At the rev-vdW-DF2 on r²SCAN+rVV10 geometries level, the reaction Si-CH3 + HCl → Si-Cl + CH4 of one molecule with one Si-CH3 bond in porous organosilicate glass (SiCOH) with two methyl groups to three Si (modelled as Si27C18O45H54) (at one 1.84 Å bond picked for a low transition state, with the attacked Si bonded to O at 1.62, O at 1.62, O at 1.63 and C at 1.84 Å, and the leaving C to 3 H and 1 Si at angles of 111°, 111° and 112° to the bond) (remark: the same calculation in r2SCAN+rVV10 missed its lab check on reaction energies; the glass is a bond-switching model) shows a reaction energy (relative to the gas-phase molecule and pristine glass, by-product in the gas phase, negative if exothermic) of -0.97 eV.